DFT results

crystal; space group; system; theory; result
Au7CuO24Se8; P-1; -; DFT-HSE06; calculated band gap with spin-orbit coupling 0.76 eV
Ac2AgPO2; P63/mmc; -; DFT-r2SCAN; "density 8.30 g/cm³; energy above competing phases -19 meV/atom; cohesive energy 5.61 eV/atom"
ZnBeAsN3; Cc; -; DFT-HSE06; formation energy -0.30 eV/atom
magnesium beryllium nitride MgBe2N2; P6_3/mmc; (10-13) face; DFT-r2SCAN; surface energy 1.60 J/m2
ClLi6O5V; F-43m; -; DFT-r2SCAN; "density 2.34 g/cm³; energy above competing phases 26 meV/atom; cohesive energy 4.60 eV/atom"
lithium zinc fluoride Li2ZnF4; Fd-3m; -; DFT-PBEsol; magnetic moment 0.00 μB/atom
wurtzite-stannite Cu2Se4SiZn; -; Ni_Cu defect; the study of a defect (r2SCAN, against HSE06's band edges); defect's formation energy in mid-gap, under the growth that favours it 1.11 eV
Bi2CaN5SrZr10; P-4m2; -; DFT-r2SCAN; magnetic moment 0.00 μB/atom
lead vanadium oxide Pb2V2O7; C2/m; (021) face; DFT-r2SCAN; surface energy 0.33 J/m2
barium hafnium titanium oxide Ba3HfTi2O9; P-3m1; -; DFT-r2SCAN; "density 6.90 g/cm³; energy above competing phases 8 meV/atom; cohesive energy 6.64 eV/atom"
YInAl2O6; Pmc21; (100) surface; DFT-r2SCAN; ionization potential 5.82 eV
LaZn2AlSi; Imm2; (112) surface; r2SCAN+rVV10; surface energy 1.14 J/m2